Calculated properties

α-cristobalite SiO2(101) with 4.9 single silanols per nm², reaction O-VO(OiPr)2* + H2O → O-VO(OH)(OiPr)* + iPrOH (co-reactant's ligand exchange; following O-H* + VO(OiPr)3 → O-VO(OiPr)2* + iPrOH; the grafted V is bonded to one O of the surface), 1.63 nm² cell; transition-state theory on HSE06-D3(BJ)//r2SCAN+rVV10 (remark: r2SCAN+rVV10 missed its lab check on barriers; the products lie above the transition state; the reference surface relaxed to a lower form); common logarithm of the rate constant in s⁻¹ for the adsorbed reactant to cross the barrier at 300 °C: 5.0; common logarithm of the rate constant in s⁻¹ for the adsorbed reactant to cross the barrier at 400 °C: 5.9
V_O near the interface of orthorhombic HfO2 with its (100) face on amorphous SiO2, 3.0 Å into the orthorhombic HfO2 from interface 1, total charge +1, reaction: H in the O vacancy → the vacancy + H on a nearby anion; HSE06 + transition-state theory with a kT/h prefactor (remark: one path at one site in one model; not checked against measurements); lg(kf/s⁻¹), ZPE-corrected, at 125 °C: -25.1; lg(kf/s⁻¹), ZPE-corrected, at 400 °C: -9.3; log10 k_−1 (k_−1 in s⁻¹, reverse step, ZPE-corrected) at 125 °C: -1.1; log10 k_−1 (k_−1 in s⁻¹, reverse step, ZPE-corrected) at 400 °C: 4.9
H-covered 4H-SiC(0001) with bilayer steps, apart from the reacting sites, reaction SiH3* + H* → SiH2* + H2(g) (elimination from an adsorbed fragment; the group's H leaves with the other site's H) at an atom of a step's edge and a top atom bonded to it (C-SiH3 and Si-H), 2.62 nm² cell; r2SCAN+rVV10; zero-point-energy correction to the energy barrier from the initial state of the path: -0.13 eV; ZPE(separated products) − ZPE(initial state): -0.19 eV
one H atom captured in an O vacancy in a-InAlZnO_x (In:Al:Zn = 3:1:2); HSE06 (relaxed in HSE06) (remark: a learned potential made the glass; not checked against measurements); std. dev. of ΔEr per H over sites, vacancy filled from H2 gas, charge +2 when empty and +1 when filled, Fermi level at the conduction band minimum: 0.51 eV